Compound & Symmetry & Case & Method & Remark & Result \\
\hline
amorphous mixed oxide of indium, gallium and zinc in the atomic proportions 1:3:2 & - & Zn atom (neighbours O at 1.92, 1.97, 2.00 and 2.20 Å; nearest metal Ga at 2.89 Å; 2.12 Å from the defect) at an O vacancy (charge +2; the missing O was bonded to 2 Ga and 1 Zn; nearest metals Ga at 1.9 Å, Zn at 2.1 Å, Ga at 2.6 Å, Ga at 3.2 Å and Zn at 3.3 Å) & HSE06 on r2SCAN geometries & such values missed their lab check; a learned potential made the glass & ⁶⁷Zn quadrupolar coupling constant C_Q 56.5 MHz; EFG tensor asymmetry 0.29 \\
NbAl3 & I4/mmm & W on Nb's site, rich limits set by the pure elements or spontaneous vacancies, ignoring other compounds & r2SCAN & not checked against measurements & defect formation energy of dissolved W, Nb-rich chemical potentials, bulk W reference 1.07 eV; defect formation energy of dissolved W, Al-rich chemical potentials, bulk W reference -0.85 eV \\
amorphous ternary oxide containing indium and gallium in a mole ratio of 1 to 5 & - & O atom (bonded to 1 In and 2 Ga at 1.82 to 2.38 Å), pristine structure from quench run 4 & r2SCAN & such values missed their lab check; a learned potential made the glass & NQCC C_Q for ¹⁷O -4.76 MHz; EFG tensor asymmetry 0.88 \\
InP & - & Y$_\text{In}$ center, charge 0, atom: P with 3 In at 2.55 Å and 1 Y at 2.68 Å, 2.7 Å from the defect & HSE06 ΔSCF on r2SCAN geometries & such values missed their lab check, which had only other elements; one k-point can split like atoms by about 0.3 eV & P 2p binding energy shift with respect to the pristine bulk -0.34 eV \\